According to r2SCAN meta-GGA, PbTaF₇ [P2₁/m] has a separation between the STH level and the top of the valence band of 3.64 eV and a self-trapping energy of the hole polaron of 1.15 eV.
According to r2SCAN meta-GGA, CsKMg₂F₆ [P4/mmm] has a separation between the STH level and the top of the valence band of 4.20 eV and a self-trapping energy of the hole polaron of 1.40 eV.
According to r2SCAN meta-GGA, andalusite (Al₂SiO₅) has a separation between the STH level and the top of the valence band of 2.71 eV and a self-trapping energy of the hole polaron of 1.17 eV.
According to r2SCAN meta-GGA, CuBe₂O₂F [Cmc2₁] has a separation between the STH level and the top of the valence band of 1.38 eV and a self-trapping energy of the hole polaron of 0.57 eV.
At the r2SCAN meta-GGA level, RbNaCO₃ [P6₃/mmc] shows a separation between the STH level and the top of the valence band of 1.94 eV and a self-trapping energy of the hole polaron of 0.84 eV.
According to r2SCAN meta-GGA, glaserite-type K3Na(SeO4)2 [P-3m1] has a separation between the STH level and the top of the valence band of 3.21 eV and a self-trapping energy of the hole polaron of 1.16 eV.
At the r2SCAN meta-GGA level, Na₄PbO₄ (sodium orthoplumbate) [P-1] shows a separation between the STH level and the top of the valence band of 1.76 eV and a self-trapping energy of the hole polaron of 0.72 eV.
At the r2SCAN meta-GGA level, Ba(BrO₃)₂ (barium bromate) [C2/c] shows a separation between the STH level and the top of the valence band of 2.54 eV and a self-trapping energy of the hole polaron of 0.87 eV.